{"compound": "β-trisilicon tetranitride", "system": "V_Si-P_Si pair, charge -3, Cs symmetry, local vibrational mode: the 3rd highest of 3 found about its light atoms, mostly of atoms other than the defect's P, in a phonon gap", "method": "RPBE at r2SCAN's lattice", "remark": "its lab check passed, but had no case like this; further local modes may be missing; may lie within the host's longitudinal optical band", "harmonic wavenumber [cm-1]": 780}
{"compound": "Si(001)-2×1 surface without adsorbates", "system": "band of the umbrella of CH3 bonded to Si (one mode per cell) at the reacting site after the step SiH3CH3(g) → SiH2CH3* + H* (at neighbouring atoms of two dimers in one row (bare Ge and bare Ge)), slab model with a cell area of 2.4 nm²", "method": "rev-vdW-DF2", "remark": "the product may have lower forms", "harmonic wavenumber [cm-1]": 1230}
{"compound": "bare α-quartz SiO2(0001), closed by siloxane bridges", "system": "band of the symmetric C-H stretch of CH2 bonded to C and N (the lower in wavenumber of 2 such; one mode per cell) at the reacting site after the step Hf(NEtMe)4 → Hf(NEtMe)3* + NEtMe*, 1.4 nm² cell", "method": "r2SCAN+rVV10", "remark": "such values missed their lab check in r2SCAN+rVV10; the product may have lower forms", "harmonic wavenumber [cm-1]": 2938, "anharmonic wavenumber (Morse estimate) [cm-1]": 2803, "harmonic wavenumber with D in place of H [cm-1]": 2139}
{"compound": "hydroxylated monoclinic HfO2(-111), with 2.3 terminal OH and 2.3 bridging OH per nm²", "system": "band of the bend of OH bonded to Hf (one mode per cell) at the reacting site before the step OH* + aniline → NHPh* + H2O, 1.3 nm² cell", "method": "r2SCAN+rVV10", "remark": "such values missed their lab check in r2SCAN+rVV10", "harmonic wavenumber [cm-1]": 689}